adsorbate-free TiN(100), recoil ejection of N from the surface, kick 25° from the outward normal at a random open azimuth to the N atom, which has 5 N-Ti bonds to the surface and is outermost, 0.71 nm² cell at 0 K; r²SCAN; mean length of its N-Ti bonds to the surface (before the kick) 2.13 Å; Bader charge of the kicked N (before the kick) -1.74 e; mean Bader charge of the Ti bonded to it (before the kick) 1.76 e